First-principles data

Within r2SCAN + Landauer transport, the Σ35 (513)[11-2] symmetric tilt grain boundary in bcc W (remark: this method missed its lab check) is found to have an area-specific resistance of 1.34 fΩ m², a mean electron reflectance of 52.8 % and an areal Landauer conductance of 0.3950 ×10¹⁵ S/m².
the [11̄00]-tilt symmetric grain boundary on (112̄7) in hcp-Hf was studied in LAK + Landauer transport (remark: the same calculation in r2SCAN missed its lab check; may depend on the cell's size), where its area-specific resistance equals 2.04 fΩ m², its mean electron reflectance equals 52.9 % and its areal Landauer conductance equals 0.2587 ×10¹⁵ S/m².